First-principles data

| formula | system | method | lowest Hirshfeld spin population on one O atom | highest Hirshfeld spin population on one O atom | Hirshfeld spin population on the Cl atom | Hirshfeld spin population on the Br atom |
|---|---|---|---|---|---|---|
| gaseous MoO2ClBr⁺ | doublet, cation of: bromochlorodioxomolybdenum | ωB97X-D3(BJ) | 0.01 | 0.07 | 0.00 | 0.94 |